formula & space group & method & remark & result \\
\hline
monoclinic NbMoS4 & Pm & r2SCAN+rVV10 & - & elastic constant C46 2.9 GPa \\
Ni2PdS4 & Fd-3m & DFT (r2SCAN) & - & elastic constant C11 157 GPa; elastic constant C12 98.8 GPa; elastic constant C44 36.4 GPa \\
SrAu2In5 & Immm & DFT (r2SCAN) & - & elastic constant C44 22.3 GPa; elastic constant C55 13.4 GPa; elastic constant C66 25.2 GPa \\
YWN3 & P21/m & DFT (r2SCAN) & - & elastic constant C11 222 GPa; elastic constant C12 66.3 GPa; elastic constant C13 27.3 GPa; elastic constant C22 188 GPa; elastic constant C23 88.3 GPa; elastic constant C33 204 GPa \\
monoclinic SrMg11Pd & C2/m & DFT (r2SCAN) & - & elastic constant C44 36.5 GPa; elastic constant C55 19.7 GPa; elastic constant C66 11.2 GPa; elastic constant C15 3.8 GPa; elastic constant C25 -6.3 GPa; elastic constant C35 -0.9 GPa \\
monoclinic AgMn(PO4)2 & C2/m & r2SCAN+U & elastically unstable & elastic constant C44 -35.3 GPa; elastic constant C55 79.4 GPa; elastic constant C66 46.2 GPa; elastic constant C15 43.0 GPa; elastic constant C25 23.7 GPa; elastic constant C35 25.8 GPa \\
Sr3Ir4Sn4 & I-43m & DFT (r2SCAN) & - & elastic constant C11 146 GPa; elastic constant C12 82.4 GPa; elastic constant C44 40.1 GPa \\
tetragonal SrRh4Ge6 & I-42m & DFT (r2SCAN) & - & elastic constant C11 239 GPa; elastic constant C12 63.6 GPa; elastic constant C13 82.4 GPa; elastic constant C33 270 GPa; elastic constant C44 76.5 GPa; elastic constant C66 19.7 GPa \\
tetragonal CuAu4Al3 & I4/mmm & DFT (r2SCAN) & - & elastic constant C11 195 GPa; elastic constant C12 96.1 GPa; elastic constant C13 142 GPa; elastic constant C33 165 GPa; elastic constant C44 57.9 GPa; elastic constant C66 4.9 GPa \\
Ca3Au4Sn & R-3m & DFT (r2SCAN) & - & elastic constant C11 88.4 GPa; elastic constant C12 52.7 GPa; elastic constant C13 43.5 GPa; elastic constant C33 98.2 GPa; elastic constant C44 11.4 GPa; elastic constant C14 0.4 GPa \\
cubic TiNiCuZn & F-43m & DFT (r2SCAN) & - & elastic constant C11 196 GPa; elastic constant C12 145 GPa; elastic constant C44 94.6 GPa \\
orthorhombic RbHg2 & Imma & DFT (r2SCAN) & - & elastic constant C44 7.4 GPa; elastic constant C55 7.6 GPa; elastic constant C66 6.9 GPa \\